TaVMo6 (Cmmm, no. 65) / r²SCAN / Im ε_inter at ħω = 3 eV: 22 / Im ε_inter at ħω = 5 eV: 18
HfTi2C2 (R-3m, no. 166) / r²SCAN / Im ε_inter at ħω = 0.5 eV: 29 / Im ε_inter at ħω = 0.75 eV: 41 / Im ε_inter at ħω = 1 eV: 21 / Im ε_inter at ħω = 1.25 eV: 18 / Im ε_inter at ħω = 1.5 eV: 18 / Im ε_inter at ħω = 2 eV: 15
HfNbGe (I4/mmm, no. 139) / r²SCAN / Im ε_inter at ħω = 3 eV: 16 / Im ε_inter at ħω = 5 eV: 10
La2CuAl3 (Fmmm, no. 69) / r²SCAN / Im ε_inter at ħω = 0.5 eV: 44 / Im ε_inter at ħω = 0.75 eV: 31 / Im ε_inter at ħω = 1 eV: 26 / Im ε_inter at ħω = 1.25 eV: 25 / Im ε_inter at ħω = 1.5 eV: 16 / Im ε_inter at ħω = 2 eV: 16
NiSbTe (P21/c, no. 14) / r²SCAN / Im ε_inter at ħω = 0.5 eV: 57 / Im ε_inter at ħω = 0.75 eV: 29 / Im ε_inter at ħω = 1 eV: 23 / Im ε_inter at ħω = 1.25 eV: 24 / Im ε_inter at ħω = 1.5 eV: 25 / Im ε_inter at ħω = 2 eV: 26
TaRhPd6 (I4/mmm, no. 139) / r²SCAN / Im ε_inter at ħω = 3 eV: 17 / Im ε_inter at ħω = 5 eV: 6.0
Mg2Co5B4 (Fmmm, no. 69) / r²SCAN / Im ε_inter at ħω = 3 eV: 13 / Im ε_inter at ħω = 5 eV: 9.3
Sc7Zr2 (P-31m, no. 162) / r²SCAN / Im ε_inter at ħω = 3 eV: 10 / Im ε_inter at ħω = 5 eV: 4.0
Ni2Nb9S6 (P-62m) / r²SCAN / Im ε_inter at ħω = 3 eV: 14 / Im ε_inter at ħω = 5 eV: 9.3
AlTa4S8 (P63/mmc, no. 194) / r²SCAN / Im ε_inter at ħω = 0.5 eV: 1.8 / Im ε_inter at ħω = 0.75 eV: 0.57 / Im ε_inter at ħω = 1 eV: 0.35 / Im ε_inter at ħω = 1.25 eV: 1.2 / Im ε_inter at ħω = 1.5 eV: 3.5 / Im ε_inter at ħω = 2 eV: 1.5
MnPt5As (P4/mmm) / r²SCAN / Im ε_inter at ħω = 0.5 eV: 31 / Im ε_inter at ħω = 0.75 eV: 33 / Im ε_inter at ħω = 1 eV: 29 / Im ε_inter at ħω = 1.25 eV: 31 / Im ε_inter at ħω = 1.5 eV: 40 / Im ε_inter at ħω = 2 eV: 32
Sr2Pd6SiSb (C2/m, no. 12) / r²SCAN / Im ε_inter at ħω = 3 eV: 9.6 / Im ε_inter at ħω = 5 eV: 4.3
Pt7SnGe2 (I4/mmm) / r²SCAN / Im ε_inter at ħω = 0.5 eV: 42 / Im ε_inter at ħω = 0.75 eV: 38 / Im ε_inter at ħω = 1 eV: 34 / Im ε_inter at ħω = 1.25 eV: 29 / Im ε_inter at ħω = 1.5 eV: 32 / Im ε_inter at ħω = 2 eV: 25
Pd8B2Sb (C2/m, no. 12) / r²SCAN / Im ε_inter at ħω = 3 eV: 10 / Im ε_inter at ħω = 5 eV: 6.7
ScNi4Bi (F-43m, no. 216) / r²SCAN / Im ε_inter at ħω = 0.5 eV: 29 / Im ε_inter at ħω = 0.75 eV: 40 / Im ε_inter at ħω = 1 eV: 73 / Im ε_inter at ħω = 1.25 eV: 51 / Im ε_inter at ħω = 1.5 eV: 41 / Im ε_inter at ħω = 2 eV: 36
Sr2RhIr3Sn4 (P-4m2, no. 115) / r²SCAN / Im ε_inter at ħω = 0.5 eV: 73 / Im ε_inter at ħω = 0.75 eV: 53 / Im ε_inter at ħω = 1 eV: 38 / Im ε_inter at ħω = 1.25 eV: 31 / Im ε_inter at ħω = 1.5 eV: 23 / Im ε_inter at ħω = 2 eV: 13